We ran r²SCAN on TiCrSi [P-62m] and found that its magnetic moment is 0.43 μB/atom.
We ran r²SCAN on Na2CoO3 [Cm] and found that its volume is 10.0 Å³/atom.